Calculations on the (110) surface of Ti5Se4 in I4/m (13.6 Å film) with HSE03 (remark: doubtful: it includes the strain energy of another functional's geometry) yield a surface energy σ of 0.5 J/m².

Calculations on the (010) face of gallium (Ga) in Cmcm (12.0 Å thick) with r²SCAN+D3(BJ) yield a surface energy σ of 0.9 J/m². Experiment gives Ga (Cmce) a mean surface energy of 0.767 J/m² (283 to 293 K).

Calculations on the (101) surface of NbPt3Al2 in P4/mmm (10.9 Å film) with hybrid DFT (HSE06) (remark: doubtful: it includes the strain energy of another functional's geometry) yield a surface energy σ of 2.0 J/m².

Calculations on the (010) face of Al3PtRhRu in Amm2 (8.3 Å thick) with PET-OMAD-S (machine-learned potential) yield a surface energy σ of 2.0 J/m².

With BEEF-vdW, we obtain for the (010) surface of TaRuSi in Pnma (5.8 Å film) (remark: doubtful: it includes the strain energy of another functional's geometry) a surface energy σ of 2.9 J/m².

With hybrid DFT (HSE06), we obtain for the (010) surface of Na2CrF4 in P21/c (18.7 Å film) a surface energy σ of 0.4 J/m².

With DFT-PBEsol, we obtain for the (010) face of Sn2Ni3CuAu in Cm (9.8 Å thick) a surface energy σ of 1.3 J/m².

With PET-OMat-S (machine-learned potential), we obtain for the (110) face of BiMg8 in I4/mmm (13.7 Å thick) a surface energy σ of 0.7 J/m².

Calculations on the (11-20) face of ordered Hg0.8Zn0.2Se0.4Te0.6 in R3m (8.9 Å thick) with DFT-PBEsol yield a surface energy σ of 0.1 J/m².

Calculations on the (100) surface of Ta4Mo3 in C2/m (5.1 Å film) with WC (remark: doubtful: it includes the strain energy of another functional's geometry) yield a surface energy σ of 3.3 J/m².

With DFT (LDA), we obtain for the (010) face of InCdAgS3 in Cm (6.1 Å thick) (remark: doubtful: it includes the strain energy of another functional's geometry) a surface energy σ of 0.6 J/m².

Calculations on the (110) face of La2O in P4/mmm (5.1 Å thick) with BLYP (remark: doubtful: it includes the strain energy of another functional's geometry) yield a surface energy σ of 0.5 J/m².

With DFT-PBEsol, we obtain for the (010) surface of Mg2Pd3Zn4 in C2/m (7.8 Å film) a surface energy σ of 1.4 J/m².

With HISS, we obtain for the (100) face of Hg2MgTe3 in Cmc2_1 (20.6 Å thick) (remark: doubtful: it includes the strain energy of another functional's geometry) a surface energy σ of 0.1 J/m².

Calculations on the (010) surface of Ti2HgBr4 in C2/m (5.2 Å film) with DFT (r2SCAN) yield a surface energy σ of 0.2 J/m².

Calculations on the (11-20) face of IrBa in P6_3/mmc (7.9 Å thick) with DFT-PBEsol yield a surface energy σ of 0.9 J/m².